Simulation summary

V2Pt3Zn (P4/mmm, no. 123), +1.6% biaxial strain in the (110) plane by WC -> mean density of states in a window of roughly ±0.2 eV centred on EF 0.611 states/eV per atom
Sc4RhCo2Hg (R-3m, no. 166) by DFT-PBEsol -> mean density of states in a window of roughly ±0.2 eV centred on EF 0.639 states/eV per atom, spin polarization near EF -4.40 %, maximum site-projected spin moment 0.419 Bohr magnetons
CuPd3Au2Sn8 (Pm, no. 6) by DFT-r2SCAN -> mean Cu-site bond distance (CN = 8) 2.747 Å
C20H14F4O4 (P-1, no. 2) by DD-r2SCANH -> calculated energy gap 5.0 eV